Calculated properties

RuLaSb2 in P4/nmm by r2SCAN+rVV10 -> mean atomic volume 25 Å3/atom
BiTeAt in P3m1 by r2SCAN+rVV10 -> mean atomic volume 39 Å3/atom
MoNbTe4 in C2/m by r2SCAN+rVV10 -> mean atomic volume 27 Å3/atom
Zn9Zr2Sc in R-3m by r2SCAN -> mean atomic volume 16 Å3/atom
CdAg5Cl12 in P-1 by r2SCAN+rVV10 -> mean atomic volume 24 Å3/atom
Y2CBr2 in P-3m1 by r2SCAN+rVV10 -> mean atomic volume 24 Å3/atom
MoW14V in Cmmm by r2SCAN -> mean atomic volume 16 Å3/atom
Ga4ZnCu3Sr2 in P-4m2 by r2SCAN -> mean atomic volume 19 Å3/atom
C15H19NO3 in P21 by r2SCAN+rVV10 -> mean atomic volume 8 Å3/atom
Hf3Pd12Zn in P4/mmm by r2SCAN -> mean atomic volume 16 Å3/atom
NiMg14CuO16 in P4/mmm by r2SCAN+U -> mean atomic volume 9 Å3/atom
RuLa3C3 in Cmcm by r2SCAN -> mean atomic volume 19 Å3/atom
C14H16O3 in P21/m by r2SCAN+rVV10 -> mean atomic volume 9 Å3/atom
MgSrSb2 in P4/nmm by r2SCAN+rVV10 -> mean atomic volume 30 Å3/atom
In3Ir2Y2 in C2/m by r2SCAN -> mean atomic volume 22 Å3/atom
SnCoLi2O4 in P2/m by r2SCAN+U -> mean atomic volume 10 Å3/atom